DFT results

formula & symmetry & theory & exfoliation energy by the RPA [meV/Å²] \\
\hline
RbLiSnO$_{2}$ & C2/m, #12 & the RPA on parting layers (on PBEsol's orbitals, with r²SCAN+rVV10's spacing and relaxation) & 24.4 \\
Li2TeCl6 & P-31m & the RPA on parting layers (on PBEsol's orbitals, with r²SCAN+D4's spacing and relaxation) & 9.6 \\
SnH$_{3}$CPO$_{3}$ & P2$_{1}$/c, #14 & the RPA on parting layers (on PBEsol's orbitals, with r²SCAN+rVV10's spacing and relaxation) & 8.4 \\
PrO(NO3) & Aem2 & the RPA on parting layers (on PBEsol's orbitals, with r²SCAN+D4's spacing and relaxation) & 12.1 \\
SmSI-type hafnium chloronitride & - & the RPA on parting layers (on PBEsol's orbitals, with r²SCAN+D4's spacing and relaxation) & 12.1 \\
GaSiTe & R-3m, #166 & the RPA on parting layers (on PBEsol's orbitals, with r²SCAN+D4's spacing and relaxation) & 14.6 \\
BiSiTe$_{3}$ & P-31m, #162 & the RPA on parting layers (on PBEsol's orbitals, with r²SCAN+D4's spacing and relaxation) & 15.4 \\
ZrSn$_{2}$F$_{8}$ & P-1, #2 & the RPA on parting layers (on PBEsol's orbitals, with r²SCAN+rVV10's spacing and relaxation) & 9.4 \\
HfSe$_{3}$ (hafnium triselenide) & P2$_{1}$/m, #11 & the RPA on parting layers (on PBEsol's orbitals, with r²SCAN+D4's spacing and relaxation) & 17.3 \\
Ag2SnCl6 & R-3 & the RPA on parting layers (on PBEsol's orbitals, with r²SCAN+rVV10's spacing and relaxation) & 11.3 \\
AlSiS & R-3m & the RPA on parting layers (on PBEsol's orbitals, with r²SCAN+rVV10's spacing and relaxation) & 12.6 \\
Bi$_{2}$SeS$_{2}$ & R3m, #160 & the RPA on parting layers (on PBEsol's orbitals, with r²SCAN+D4's spacing and relaxation) & 17.6 \\
BiICl$_{2}$ & C2/m, #12 & the RPA on parting layers (on PBEsol's orbitals, with r²SCAN+rVV10's spacing and relaxation) & 10.2 \\
PbCN$_{2}$ (lead carbodiimide) & Pnma, #62 & the RPA on parting layers (on PBEsol's orbitals, with r²SCAN+rVV10's spacing and relaxation) & 23.4 \\
SnP2Se6 & R3 & the RPA on parting layers (on PBEsol's orbitals, with r²SCAN+rVV10's spacing and relaxation) & 15.8 \\
Pb$_{2}$CdBr$_{6}$ & P-31m, #162 & the RPA on parting layers (on PBEsol's orbitals, with r²SCAN+rVV10's spacing and relaxation) & 10.6 \\